Compound  Functional  Result
Zr (0001) (P6₃/mmc) on a BaSnF₆ (011̄2) (R3̄) substrate  r²SCAN+rVV10  shortest distance across 2.10 Å; interface dipole 0.589 eV
FePt (100) (P4/mmm) on a TiSi₂ (010) (Cmcm) substrate  r²SCAN+rVV10  shortest distance across 2.34 Å
CoGa (110) (Pm3̄m) on a MgO (100) (Fm3̄m) substrate, lattice match 2  r²SCAN+rVV10  shortest distance across 2.51 Å; interface dipole 1.42 eV
MoGe₂ (101) (Pnma) on a Ta₂O₅ (110) (C2/c) substrate  r²SCAN+rVV10  shortest distance across 2.01 Å; interface dipole 0.400 eV
Fm-3m Au(100) on Cmce KO(111), fit 3  r²SCAN+rVV10  shortest distance across 3.09 Å; interface dipole 3.10 eV
ZrN (100) (Fm3̄m) on an InSb (100) (F4̄3m) substrate  r²SCAN+rVV10  shortest distance across 2.64 Å; interface dipole -2.01 eV
NiAl (110) (Pm3̄m) on a SnSe (100) (Pnma) substrate  r²SCAN+rVV10  shortest distance across 2.55 Å; interface dipole 0.641 eV
I4/mmm NbGa3(001) on Cmc21 Ca3Ti2O7(100)  r²SCAN+rVV10  shortest distance across 2.20 Å; interface dipole 2.64 eV
MgB₂ (101̄1) (P6/mmm) on a Gd₂O₃ (110) (Ia3̄) substrate  r²SCAN+rVV10  shortest distance across 1.47 Å; interface dipole 2.01 eV
Ag (111) (Fm3̄m) on an YPO₄ (110) (I4₁/amd) substrate  r²SCAN+rVV10  shortest distance across 2.41 Å; interface dipole 0.140 eV
NbGa₃ (001) (I4/mmm) on a LaAlO₃ (011̄2) (R3̄c) substrate  r²SCAN+rVV10  shortest distance across 1.97 Å
I41/amd Sn(110) on R-3m NaScO2(0001)  r²SCAN+rVV10  shortest distance across 3.13 Å; interface dipole 2.42 eV